InGaZnO4 in a low-density amorphous state at 4.75 g/cm³, O atom (bonded to 2 In and 2 Ga; 3.05 Å from the defect) at an O vacancy (charge 0; the missing O was bonded to 3 In; nearest metals In at 1.7 Å, In at 1.9 Å, In at 2.0 Å, Zn at 3.1 Å and Zn at 3.4 Å)
functional: HSE06 on r2SCAN geometries
remark: such values missed their lab check; a learned potential made the glass; the sign means little, as η is near 1
¹⁷O C_Q: 1.93 MHz